{"formula": "Al₂Ga₅P₃Sb₄", "sg": "Cm", "xc": "TM", "computed highest occupied to lowest unoccupied eigenvalue gap [eV]": 0.000}
{"formula": "CuRhCa₃", "sg": "P2₁/m", "xc": "MS-PBEl", "average DOS within approximately ±0.4 eV of the Fermi level [states/eV per atom]": 0.427}